DFT results

Compound	Symmetry	Case	Method	Remark	Result
beta-Si3N4	P63/m	Mg on Si's site next to a vacancy of N, on the N site with 3 Si neighbours at a mean 1.74 Å, net spin 1 μB at charge -2 and 0 μB at charge -3	HSE06 hybrid DFT	the pair isn't bound at some charges; such values missed their lab check	reorganization energy in charge state -2, from the optimized geometry of charge state -3 0.81 eV; mean number of phonons emitted (Huang–Rhys factor) on relaxing in charge state -2 from the charge -3 geometry 14; effective vibrational energy ħΩ of the charge -2 state along the -2/-3 configuration coordinate 50 meV; reorganization energy in charge state -3, from the optimized geometry of charge state -2 0.80 eV; mean number of phonons emitted (Huang–Rhys factor) on relaxing in charge state -3 from the charge -2 geometry 13; effective vibrational energy ħΩ of the charge -3 state along the -2/-3 configuration coordinate 52 meV
gas-phase dissociative ionization e⁻ + ZnEt(OiPr) → Zn(OiPr) + C2H5⁺ + 2 e⁻	-	-	ωB97M-V//ωB97X-D3(BJ)	not checked against measurements	0 K thermochemical limit for the reaction 10.96 eV
AlH(dmap) adsorbed on Cu(111)	-	dmap: 1-dimethylamino-2-propoxide	rev-vdW-DF2	-	maximum C-N bond length within the adsorbate 1.49 Å; r(Al–H) within the adsorbate 1.80 Å
elementary step CH2* + * → CH* + H* on Ru(0001)	-	-	rev-vdW-DF2	-	C-H bond length in the transition state (breaking bond) 1.50 Å; modulus of the imaginary harmonic frequency of the transition structure on a rigid slab 726 cm^-1; transition-state net Bader charge of the adsorbate -0.48 e; ZPVE correction to the forward barrier height -0.07 eV
amorphous Al2O3 with 7.2 OH per nm²	-	C atom (bonded to 3 H and Si; C-Si 1.88 Å; one of 2 alike) of intact adsorbed trimethyl(pyrrolidino)silane, coverage 0.90 per nm²	PBEsol ΔSCF on r2SCAN+rVV10 geometries	not checked against measurements; one small patch, and a learned potential made the glass; the surface is metastable, as it has a lower form; a bond of the surface opens	core-level C 1s binding-energy shift (relative to C bonded to 3 H and Si in gaseous SiMe3(NC4H8)) 0.45 eV
elementary step CCHCHCHCCC* → CCHCHCHC* + C2* on CoAl(110) with mixed Al/Co termination	-	-	rev-vdW-DF2	this method missed its lab check	activation barrier relative to the adsorbed reactant 0.33 eV
an O vacancy near the interface of La-doped HfO2/SiO2 on Si(001)	-	4.8 Å into the amorphous HfO2 from interface 2, the first interface of SiO2 with HfO2, total charge +1, reaction: H in the O vacancy → the vacancy + H on a nearby anion	HSE06 hybrid DFT	one path at one site in one model; the products have a lower arrangement; not checked against measurements	back-reaction barrier, Eb,rev 0.65 eV; energy of the final state relative to the initial state 2.15 eV
gas-phase dissociative ionization e⁻ + GaMe2(SMe) → GaMe2 + SMe⁺ + 2 e⁻	-	-	PBE0-D3(BJ)//ωB97X-D3(BJ)	not checked against measurements	0 K thermochemical limit for the reaction 12.63 eV